{"formula": "Föppl-structure LiO", "xc": "PBEsol", "directionally averaged hole effective mass (harmonic mean) [m0]": 2.771}
{"formula": "Ag₂CuAu₂", "sg": "I4mm, #107", "case": "in the unit cell of Ag₂CuIn₂", "xc": "r2SCAN+rVV10", "density of electronic states g(E) within roughly 0.2 eV on either side of the Fermi level [states/eV per atom]": 0.311}